Simulation summary

Mo(C6H6)2 adsorbed at the a-SiO2 surface with an F density of 4.1 per nm² (not dissociated, surface concentration 0.69E14 cm-2) was studied in r²SCAN+rVV10 (remark: one small patch, and a learned potential made the glass; the surface is metastable, as it has a lower form), where its E_def(surface) equals 0.07 eV, its adsorbate deformation energy equals 0.02 eV, its interaction term of the adsorption energy, with adsorbate and surface in their deformed geometries equals -0.73 eV and its change in nonlocal dispersion energy on adsorption equals -0.57 eV. (3-aminopropyl)triethoxysilane adsorbed on amorphous HfO2 with 6.7 OH per nm² (not dissociated, surface concentration 0.42E14 cm-2) was studied in r²SCAN+rVV10 (remark: one small patch, and a learned potential made the glass), where its E_def(surface) equals 0.36 eV, its adsorbate deformation energy equals 0.09 eV, its interaction term of the adsorption energy, with adsorbate and surface in their deformed geometries equals -2.59 eV and its change in nonlocal dispersion energy on adsorption equals -0.79 eV. AlMe3 adsorbed on bare anatase TiO2(001) (coverage 0.78 per nm², intact) was studied in r²SCAN+rVV10 (remark: the real surface's reconstruction is left out; at best metastable, as a reacted form is lower in r2SCAN+rVV10; a bond of the surface opens), where its E_def(surface) equals 1.38 eV, its adsorbate deformation energy equals 2.48 eV, its interaction term of the adsorption energy, with adsorbate and surface in their deformed geometries equals -6.33 eV and its change in nonlocal dispersion energy on adsorption equals -0.25 eV. H2O2/O-terminated TiN(111), O filling the next N layer, one in three O bearing H (not dissociated, surface concentration 1.08E14 cm-2) was studied in r²SCAN+rVV10 (remark: an idealized termination; at best metastable, as a reacted form is lower in r2SCAN+rVV10), where its E_def(surface) equals 0.09 eV, its adsorbate deformation energy equals 0.08 eV, its interaction term of the adsorption energy, with adsorbate and surface in their deformed geometries equals -1.00 eV, its change in nonlocal dispersion energy on adsorption equals -0.16 eV, its zero-point energy change upon adsorption (ΔZPE) equals 0.08 eV and its largest harmonic wavenumber of the adsorbed species equals 3474 1/cm. Within r²SCAN+rVV10, ZrCp(NMe2)3 adsorbed on bare Ir(111) (not dissociated, surface concentration 0.98E14 cm-2) (remark: at best metastable, as a reacted form is lower in r2SCAN+rVV10) is found to have an E_def(surface) of 1.06 eV, an adsorbate deformation energy of 1.67 eV, an interaction term of the adsorption energy, with adsorbate and surface in their deformed geometries of -6.15 eV and a change in nonlocal dispersion energy on adsorption of -1.63 eV. Within r²SCAN+rVV10, Ta(NtBu)(NEt2)3 adsorbed on Ru(0001), with a full layer of H in fcc hollows (not dissociated, surface concentration 0.63E14 cm-2) (remark: at best metastable, as a reacted form is lower in r2SCAN+rVV10) is found to have an E_def(surface) of 0.01 eV, an adsorbate deformation energy of 0.06 eV, an interaction term of the adsorption energy, with adsorbate and surface in their deformed geometries of -1.33 eV and a change in nonlocal dispersion energy on adsorption of -1.09 eV. HCl adsorbed on fluorinated α-Al2O3(1-102) with 8.2 terminal F and 8.2 bridging F per nm² (not dissociated, surface concentration 0.82E14 cm-2) was studied in r²SCAN+rVV10 (remark: the surface is metastable, as it has a lower form), where its E_def(surface) equals 0.04 eV, its adsorbate deformation energy equals 0.00 eV, its interaction term of the adsorption energy, with adsorbate and surface in their deformed geometries equals -0.29 eV, its change in nonlocal dispersion energy on adsorption equals -0.12 eV, its zero-point energy change upon adsorption (ΔZPE) equals 0.04 eV and its largest harmonic wavenumber of the adsorbed species equals 2931 1/cm. Within r²SCAN+rVV10, N2H4/Si0.5Ge0.5(100) with OH bonded to the dimer Si and H bonded to the dimer Ge, alternating from side to side along the row (not dissociated, surface concentration 0.82E14 cm-2) (remark: one random arrangement of the alloy) is found to have an E_def(surface) of 0.13 eV, an adsorbate deformation energy of 0.01 eV, an interaction term of the adsorption energy, with adsorbate and surface in their deformed geometries of -0.95 eV, a change in nonlocal dispersion energy on adsorption of -0.16 eV, a zero-point energy change upon adsorption (ΔZPE) of 0.06 eV and a largest harmonic wavenumber of the adsorbed species of 3547 1/cm. HF on Si(100)(2×1) with a single NH2 and a single H on each dimer, the NH2 groups aligned on one side of the row (not dissociated, surface concentration 0.85E14 cm-2) was studied in r²SCAN+rVV10, where its E_def(surface) equals 0.06 eV, its adsorbate deformation energy equals 0.14 eV, its interaction term of the adsorption energy, with adsorbate and surface in their deformed geometries equals -0.99 eV, its change in nonlocal dispersion energy on adsorption equals -0.06 eV, its zero-point energy change upon adsorption (ΔZPE) equals 0.07 eV and its largest harmonic wavenumber of the adsorbed species equals 2566 1/cm. Within r²SCAN+rVV10, HNMe2 adsorbed on AlN(0001), with NH2 on three in four of the top Al atoms and NH3 on the rest (not dissociated, surface concentration 1.00E14 cm-2) (remark: the slab has an unscreened polarization field) is found to have an E_def(surface) of 0.06 eV, an adsorbate deformation energy of 0.00 eV, an interaction term of the adsorption energy, with adsorbate and surface in their deformed geometries of -0.54 eV and a change in nonlocal dispersion energy on adsorption of -0.22 eV. acetic acid adsorbed on β-Si3N4(0001) with 6.0 OH and 6.0 NH per nm² (not dissociated, surface concentration 0.67E14 cm-2) was studied in r²SCAN+rVV10 (remark: the surface is metastable, as it has a lower form), where its E_def(surface) equals 0.22 eV, its adsorbate deformation energy equals 0.05 eV, its interaction term of the adsorption energy, with adsorbate and surface in their deformed geometries equals -1.10 eV and its change in nonlocal dispersion energy on adsorption equals -0.20 eV. Within r²SCAN+rVV10, O2 adsorbed on bare hexagonal La2O3(0001) (coverage 0.83 per nm², intact) is found to have an E_def(surface) of 0.00 eV, an adsorbate deformation energy of 0.00 eV, an interaction term of the adsorption energy, with adsorbate and surface in their deformed geometries of -0.17 eV, a change in nonlocal dispersion energy on adsorption of -0.09 eV, a zero-point energy change upon adsorption (ΔZPE) of 0.02 eV and a largest harmonic wavenumber of the adsorbed species of 1612 1/cm. Within r²SCAN+rVV10, O adatom on a bare IrO2(110) slab (0.83/nm² coverage) (remark: the thin slab distorts) is found to have an E_def(surface) of 0.42 eV, an interaction term of the adsorption energy, with adsorbate and surface in their deformed geometries of -4.58 eV, a change in nonlocal dispersion energy on adsorption of -0.10 eV, a zero-point energy change upon adsorption (ΔZPE) of 0.08 eV and a largest harmonic wavenumber of the adsorbed species of 794 1/cm. Within r²SCAN+rVV10, RuCp2 adsorbed on fluorinated bixbyite Y2O3(111), with 3.1 bridging F per nm² (not dissociated, surface concentration 0.52E14 cm-2) is found to have an E_def(surface) of 0.10 eV, an adsorbate deformation energy of 0.02 eV, an interaction term of the adsorption energy, with adsorbate and surface in their deformed geometries of -1.29 eV and a change in nonlocal dispersion energy on adsorption of -0.47 eV. Within r²SCAN+rVV10, Sn(NMe2)4 adsorbed on bare monoclinic ZrO2(-111) (not dissociated, surface concentration 0.75E14 cm-2) is found to have an E_def(surface) of 1.09 eV, an adsorbate deformation energy of 1.72 eV, an interaction term of the adsorption energy, with adsorbate and surface in their deformed geometries of -6.10 eV and a change in nonlocal dispersion energy on adsorption of -1.12 eV. Within r²SCAN+rVV10, NH on an unpassivated Ge(100) wafer surface, p(2×2) with buckled dimers (not dissociated, surface concentration 0.78E14 cm-2) (remark: at best metastable, as a reacted form is lower in r2SCAN+rVV10) is found to have an E_def(surface) of 0.83 eV, an adsorbate deformation energy of 0.01 eV, an interaction term of the adsorption energy, with adsorbate and surface in their deformed geometries of -4.51 eV, a change in nonlocal dispersion energy on adsorption of -0.10 eV, a zero-point energy change upon adsorption (ΔZPE) of 0.20 eV and a largest harmonic wavenumber of the adsorbed species of 3424 1/cm. Within r²SCAN+rVV10, adsorbed O2 on bare Cu(111) (not dissociated, surface concentration 1.14E14 cm-2) is found to have an E_def(surface) of 0.32 eV, an adsorbate deformation energy of 1.84 eV, an interaction term of the adsorption energy, with adsorbate and surface in their deformed geometries of -3.22 eV, a change in nonlocal dispersion energy on adsorption of -0.18 eV, a zero-point energy change upon adsorption (ΔZPE) of 0.03 eV and a largest harmonic wavenumber of the adsorbed species of 670 1/cm. Within r²SCAN+rVV10, SiMe3(NMe2) adsorbed on bare Al(111) (coverage 0.91 per nm², intact) is found to have an E_def(surface) of 0.42 eV, an adsorbate deformation energy of 0.29 eV, an interaction term of the adsorption energy, with adsorbate and surface in their deformed geometries of -1.33 eV and a change in nonlocal dispersion energy on adsorption of -0.44 eV.